Simulation summary

compound; space group; functional; volume [Å³ per atom]
Co3 La2 Ru1; C2/m; r2SCAN; 17.6
Fe1 O5 Si1 V1; P4₁22; r2SCAN+U; 11.2